Simulation summary

Formula  Symmetry  System  Theory  Result
Rb$_{3}$Fe$_{2}$GaO$_{6}$  P2$_{1}$  -  HSE06  calculated E$_{g}$^dir 4.43 eV; theoretical density 4.32 g/cc
Nb$_{6}$NiCu  Pm$\bar{3}$  (211) slab  r²SCAN  work function φ 3.90 eV
Bi$_{2}$WO$_{7}$  Cm  -  r²SCAN+rVV10  magnetic moment per atom 0.00 μB/atom
SrZn$_{2}$MoN$_{4}$  Ama2  -  r²SCAN  E$_{f}$ -0.59 eV atom⁻¹